Computed values

Task: estimate the rev-vdW-DF2 result for B at the C position (BC) (site 2 of 2) in ζ-Nb4C3 (1 in 12).
Answer: electronic density of states near the Fermi level (within about 0.4 eV) 0.395 states/eV per atom

Q: What does LDA give for L21 FeCo2Ge?
A: The ⟨vF⟩ is 2.097 10⁵ m/s and the maximum local spin moment is 2.717 μB.

Task: estimate the PBE result for P substituting for S in a sheet of TaS2 (1 in 24).
Answer: unit-cell parameter a 3.344 Å, z_max − z_min of the atomic positions 3.215 Å, average distance from the dopant site to its 3 nearest neighbors 2.470 Å and areal strain based on area per atom 0.241 %

Task: estimate the rev-vdW-DF2 result for tetragonal CrCuTe2 (space group P-4m2, #115).
Answer: formation energy from the elements 0.0 eV per atom

Task: estimate the r2SCAN result for tetragonal V2CN (space group P4/mmm, #123).
Answer: electronic density of states near the Fermi level (within about 0.4 eV) 0.656 states/eV per atom

Q: What does r2SCAN give for neutral antisite As on the Al sublattice (AsAl) (next to 3 As and 1 Sb) in monoclinic Al5PAs2Sb2 (space group Cm, #8) (30-atom cell)?
A: The theoretical maximum gap around the Fermi energy is 0.566 eV and the theoretical E_LUMO − E_HOMO is 0.566 eV.

Task: estimate the PBEsol result for the (0001) face of hexagonal close-packed lead (8.8 Å film).
Answer: electronic density of states near the Fermi level (within about 0.2 eV) 0.954 states/eV per atom

Q: What does PBEsol give for a (110)-oriented slab of aluminum arsenide (AlAs) (about 8 Å thick, with P for the outermost As)?
A: The average nearest-neighbour interatomic distance is 2.375 Å, the z_max − z_min of the atomic positions is 6.216 Å and the first-neighbor distance from a substitutional site to the film's host atoms is 2.354 Å.

Task: estimate the LDA result for tetragonal Al4AgNi2Ru (space group P4/mmm, #123).
Answer: electronic density of states near the Fermi level (within about 0.4 eV) 0.440 states/eV per atom

Task: estimate the optB88-vdW result for hexagonal GaInSe2 (space group P63mc, #186) (remark: doubtful: it includes the strain energy of another functional's geometry).
Answer: formation energy from the elements -0.6 eV per atom

Q: What does PBEsol give for tetragonal W4Nb (space group I4/mmm, #139)?
A: The electronic density of states near the Fermi level (within about 0.2 eV) is 0.340 states/eV per atom, the isotropic shear modulus μ (Hill approximation) is 139.9 GPa, the VRH-averaged elastic modulus E is 362.7 GPa, the single-crystal elastic constant C11 is 511.8 GPa, the single-crystal elastic constant C12 is 193.0 GPa and the single-crystal elastic constant C13 is 189.1 GPa.

Q: What does r2SCAN give for the (11-20) face of rhombohedral Ca2PI (space group R-3m, #166) (17.2 Å film)?
A: The average nearest-neighbour interatomic distance is 2.930 Å, the vertical distance between the film's topmost and bottommost nuclei is 15.17 Å and the shortest interatomic distance is 2.723 Å.